Calculated properties

Formula	Space group	Theory	Surface formation energy [J/m²]
rhombohedral Ba3Ge2Te6 (11-20)	No. 167	r2SCAN meta-GGA	0.31